Formula	Space group	Case	Theory	r2SCAN molecular adsorption energy of CH$_4$ [eV]
CaZn2N2	P-3m1	(0001) surface	r2SCAN	-0.08
InIrSm(0001)	P6$_3$mc, hexagonal	-	r2SCAN	-0.13
Ti5Si3B	P63/mcm	(0001) surface	r2SCAN	-0.35
distrontium germanide (Sr$_2$Ge)	Fm-3m, cubic	(111)-oriented surface	r2SCAN	-0.13
Hf$_2$N$_4$Zr(001)	Cmcm, orthorhombic	-	r2SCAN	-0.19
Ni$_2$Y(10-11)	P6/mmm, hexagonal	-	r2SCAN	-0.19
InMg$_2$Pd$_2$(201)	P4/mbm, tetragonal	-	r2SCAN	-0.07
As$_2$GaRu$_3$(101)	Pnma, orthorhombic	-	r2SCAN	-0.31